DFT results

Crystal; Space group; Case; measured; Functional; Remark; Effective mass of electrons [m₀]
W3MoTe8; P-6m2; +2.4% uniaxial strain along [11-20]; -; GGA-PBE; -; 0.78
BaCaHfZrO₆; I-4, no. 82; +1% equibiaxial strain in (100), other strain components zero; -; GGA-PBEsol; -; 1.22
W4S5Se3; P3m1; -1% biaxial strain in the (0001) plane; -; LDA; -; 0.46
TlAlH₄ (thallium aluminum hydride); I4/mcm, no. 140; -; -; GLLB-SC; -; 0.31
Pb2HfTiO6; R3m; -; -; GGA-PBE; -; 1.21
GeSiO₄; Imm2, no. 44; -; -; GGA-PBE; -; 0.59
Cd₃Be₃SSe₅; P3m1, no. 156; biaxial ε∥ = -4.5%, (0001) plane; -; GGA-PBE; -; 0.12
Al4P3As; Amm2; -; -; LDA; -; 0.30
In₂SbAlN₄; I-4, no. 82; -; -; r²SCAN; doubtful: the gap is so narrow that the bands may be inverted; 0.58
Pt₃ZnO₆ (platinum zinc oxide); Cmmm, no. 65; -; -; r²SCAN; -; 1.63
CsTlCl₃ (cesium thallium chloride); Fm-3m, no. 225; biaxial ε∥ = -3%, (001) plane; -; r²SCAN; -; 0.27
La₂GaAlO₆ (lanthanum gallium aluminum oxide); P4/mmm, no. 123; pressurized to 7.5 GPa; -; GGA-PBEsol; -; 0.51
LaTa₃O₉ (lanthanum tantalum oxide); C2/m, no. 12; uniaxially strained by -1% along [010]; -; r²SCAN; doubtful; 0.49
21R-SiC; R3m; +1% biaxial strain in the (11-20) plane; unstrained SiC (α, P63mc): electron mass = 0.6 m_e (averaged effective mass); PBE+D3; -; 0.52
Hf₂TiVO₈ (hafnium titanium vanadium oxide); Cm, no. 8; -2.25% uniaxial deformation along [001], cell otherwise fixed; -; r²SCAN; doubtful; 4.83
CdZnS2; Pm; -0.75% biaxial strain in the (001) plane; -; PBE+D3(BJ); -; 0.15
YScO₃ (yttrium scandium oxide); P3m1, no. 156; -; -; LAK; -; 1.01
SnZnO2; P4mm; at 1.5 GPa; -; GLLB-SC; -; 0.51
Sc₂InGaO₆ (scandium indium gallium oxide); P-3m1, no. 164; -; -; GGA-PBE; -; 0.29
MgCdZn₂Te₄ (magnesium cadmium zinc telluride); Pm, no. 6; biaxial ε∥ = -2.25%, (001) plane; -; PBE+D3; -; 0.11
Cs₂Ge₂Cl₃Br₃; Cm, no. 8; -; -; GGA-PBE; -; 0.24
Rb₃NbO₈ (rubidium niobium oxide); I-42m, no. 121; biaxial ε∥ = -0.5%, (100) plane; -; GGA-PBE; -; 2.25
LuBiGa₂O₆ (lutetium bismuth gallium oxide); P4/mmm, no. 123; -; -; r²SCAN; -; 0.36
InGa₂AlO₆ (indium gallium aluminum oxide); R3, no. 146; -; -; LDA; -; 0.25
LaCuOSe; P4/nmm; -; -; r2SCAN+D3(BJ); -; 0.55
AlTaO₄ (aluminum tantalum oxide); Cmc2₁, no. 36; +2.25% equibiaxial strain in (001), other strain components zero; -; GGA-PBE; -; 2.13
InGa₇Se₈ (indium gallium selenide); P3m1, no. 156; [1-100], [0001] shear strain component = +1.2%; -; PBE+D3(BJ); -; 0.10
Ba₃ZrHf₂O₉ (barium zirconium hafnium oxide); P4/mmm, no. 123; -; -; revPBE; -; 0.50
CaPbSn₂O₆ (calcium lead tin oxide); P4/mmm, no. 123; -; -; GGA-PBEsol; -; 0.24
A-type Sc₂O₃; -; -; -; r²SCAN; -; 0.93
Sn₂PtS₅Se; Cm, no. 8; biaxial ε∥ = +3%, (100) plane; -; PBE+D3(BJ); doubtful: the k-points may have missed a band edge, or a crossing of bands; 1.18
Li2PbMgP2O8; P-3; on the lattice of Li2BaMgP2O8; -; GGA-PBE; doubtful; 0.73